DFT results

Ba₂Li₂PSb in P-6m2 by PBEsol (remark: doubtful) => mean electronic relative permittivity 10.00, long-wavelength refractive index (mean over directions) 3.163
Co₃B in Pnma, (100) surface, t_film = 7.6 Å by PBEsol => surface energy 3.22 J/m²
Al₄PAsSb₂ in P3m1, (11-20) surface, t_film = 10.3 Å by PET-OMAD-S+D3(BJ) (machine-learned potential) => surface energy 0.82 J/m²
Cu₄Be₂SiGeSe₈ in Imm2 by PET-OMAD-S (machine-learned potential) => shear modulus (Hill average) 28.68 GPa, Young's modulus (Hill average) 75.47 GPa, highest zone-centre vibration of the computed cell 531.2 cm⁻¹, energy of mixing from BeCu2SiSe4 and BeCu2GeSe4 in the Amm2 structure -2.154 meV/atom, Poisson's ratio (Hill average) 0.316, longitudinal speed of sound in a polycrystal 4.487 km/s
Al₃Ti, thin film exposing the (111) face, thickness ≈ 9 Å by PBEsol => density of states within about 0.2 eV of the Fermi level 0.424 states/eV per atom
Al₂InC in P6₃/mmc, (10-10) surface, t_film = 13.5 Å by LDA => work function 3.65 eV
9R perovskite BaSiO₃ by rigid-ion Morse (force field) => bulk modulus 140 GPa
Al₂CrZr₃C₂ in P3m1, neutral aluminum-on-zirconium antisite defect (site 1 of 3), 32-atom supercell, referenced to the pure elements by PBEsol => formation energy 1.86 eV
La9Ga4 in I4/m, (101) surface, 14.0 Å film by r2SCAN => work function 2.73 eV
Y2Ni3AlSi4 in P-4m2, neutral Si vacancy (site 1 of 3), 30-atom cell, from the pure elements by r2SCAN => formation energy 2.34 eV
Al₃Ga₄As₇ in C2, neutral aluminum-site vacancy (site 1 of 2), 28-atom supercell, referenced to the pure elements by MACE-MPA-0+D3(BJ) (machine-learned potential) => formation energy 3.00 eV
D019 Ir₃W by PET-OMAD-S (machine-learned potential) => formation energy -0.36 eV per atom
CuPt₂Mo in P4/mmm, (110) surface, t_film = 5.8 Å by SOGGA => work function 4.99 eV
AgPd₂Ca₃ in P4/mmm, neutral calcium-site vacancy (13-fold site), periodic cell with 24 atoms by HSE06 => density of states within about 0.4 eV of the Fermi level 0.324 states/eV per atom
Al₃Zr₁₂Mg in P4/mmm, nickel incorporated on the aluminum sublattice (site 2 of 2), sublattice concentration 1/6 by vdW-DF2 => density of states within about 0.4 eV of the Fermi level 1.014 states/eV per atom
Al₄CuNi₄Pt in Amm2, (010) surface, t_film = 5.7 Å by PBEsol => calculated band gap 0.00 eV